Simulation summary

crystal & symmetry & case & theory & ³³S NQCC [MHz] & electric field gradient asymmetry parameter & Voronoi spin population of the atom [electrons] & s-projected spin magnetization within the atom's PAW sphere [electrons] & p-projected spin magnetization within the atom's PAW sphere [electrons] & N$_{d}$↑ − N$_{d}$↓ in the atom's PAW sphere [electrons] \\
\hline
alpha-quartz SiO2 & P3221 & Al on Si's site next to S on O's site, charge 0, spin 1/2, about C1 symmetry, nucleus: S with 1 Si at 2.12 Å and 1 Al at 2.33 Å, part of the defect and with the most spin & HSE06 & -38.7 & 0.66 & 0.841 & 0.017 & 0.511 & 0.001 \\
diamond-cubic germanium & Fd$\bar{3}$m & S–Si defect pair (S$_\text{Ge}$–Si$_\text{Ge}$), at the measured lattice, charge +1, spin 1/2, about Cs symmetry, nucleus: S with 1 Si at 2.26 Å and 2 Ge at 2.45 Å, part of the defect, 2.97 Å from the atom with the most spin & HSE06 & 20.9 & 0.14 & 0.107 & 0.020 & 0.049 & 0.003 \\